DFT results

The step along [1-210] (that of faces tilted towards (10-10)) on the (10-11) surface of Co (P63/mmc) (unreconstructed, terrace ending in a close pair of planes, one layer high, from the vicinal (30-32) surface with terraces 12.5 Å wide, second lowest-energy edge termination in PBEsol, whose least coordinated atom is Co with 6 neighbours) was studied in DFT (PBEsol) (remark: the same calculation in r2SCAN+rVV10 missed its lab check; depends on the convention for the terraces' area, here their perpendicular projection), where its formation energy per step-edge period equals 499 meV and its step formation energy β per unit length equals 203.3 meV/Å.